Cl6 Mn1 Ra2 (P21/c)
functional: HSE06
calculated direct band gap: 5.29 eV
bandgap calculated with spin–orbit coupling (SOC): 5.28 eV

B2 Be1 Ca1 O5 (P21/c)
functional: GW (G0W0 from r²SCAN)
calculated direct band gap: 9.19 eV
QP renormalization factor Z_VBM: 0.81
Z factor at the conduction band edge: 0.86

orthorhombic ZnGeN2
functional: r2SCAN
n(Zn 3d) per atom summed over filled states: 10
occupied Zn 3d band center relative to the valence band maximum: -5.19 eV
n(Ge 4s) per atom summed over filled states: 0.9
occupied Ge 4s band center relative to the valence band maximum: -10.43 eV
n(Ge 4p) per atom summed over filled states: 1.2
occupied Ge 4p band center relative to the valence band maximum: -4.52 eV

KNb2Cl11 (P-1)
functional: r²SCAN+rVV10 shifted to the HSE06 gap
refractive index (589 nm, 51° from c): 2.11
real part of the refractive index at 589 nm with the electric field 43° off the a axis: 2.18
refractive index (589 nm, 40° from c): 2.22

Ag1 In1 La2 (P4/mmm)
functional: r2SCAN
remark: metallic, and in good metals electrons carry most of the heat
bulk modulus divided by modulus of rigidity: 2.85
longitudinal wave velocity: 3.27 km s⁻¹
transverse elastic wave velocity vt: 1.60 km s⁻¹
average sound velocity: 1.80 km s⁻¹
θD: 174 K
minimum phonon thermal conductivity: 0.38 W/m-K

As1 Ga1 Pd2 Sr1 (P4/nmm)
functional: r2SCAN
interband ε2 at 0.5 eV: 73
interband ε2 at 0.75 eV: 36
interband ε2 at 1 eV: 23
interband ε2 at 1.25 eV: 19
interband ε2 at 1.5 eV: 12
interband ε2 at 2 eV: 6.4

ScTi2InC (P4/mmm)
functional: r2SCAN
density of states at the Fermi level: 0.49 per eV per atom

Mo2 Ta1 Ti6 (C2/m)
functional: r2SCAN
total magnetic moment per atom: 0.00 Bohr magnetons per atom

C6 Cr1 Cs2 Li1 N6 (Fm-3m)
functional: r2SCAN
max. atomic-sphere spin moment ms: 2.23 μ_B

La2RuAgZn (P21/m)
functional: r2SCAN
bare intraband plasma frequency ħω_p: 2.94 eV
minimum unscreened ħω_p over polarizations: 2.51 eV
energy of the lowest plasmon mode: 11.84 eV
plasmonic figure of merit −ε′/ε″ at 633 nm: 0.08
solar absorptance of an opaque sample: 40 %
daylight transmittance of a 10 nm film: 21 %

Al1 Mg8 Zn2 (Immm)
functional: r2SCAN
interband ε2 at 3 eV: 6.0
interband ε2 at 5 eV: 1.0

Bi1 O2 (Pmc21)
functional: r²SCAN+SOC
VB spin splitting: 1 meV
conduction band spin-splitting energy: 7 meV
spin-splitting coefficient α for conduction electrons: 0.23 eV Å

Cs1 Cu1 O8 S2 (C2/m)
functional: r2SCAN
NN S–O separation: 1.45 Å
NN Cu–O separation: 1.96 Å
NN Cs–O separation: 3.14 Å

Br3 Cu2 Se1 (C2/m)
functional: r²SCAN+rVV10
NN Se–Se separation: 2.31 Å
NN Cu–Br separation: 2.34 Å

HfZrRh (P4/mmm)
functional: r2SCAN
volume: 18.9 Å^3/atom

Mn3 Mo1 Ti2 (P4/mmm)
functional: r2SCAN
bare intraband plasma frequency ħω_p: 4.72 eV
minimum unscreened ħω_p over polarizations: 4.18 eV
energy of the lowest plasmon mode: 10.53 eV
solar absorptance of an opaque sample: 40 %
daylight transmittance of a 10 nm film: 12 %
energy width ΔE of the hyperbolic window: 0.00 eV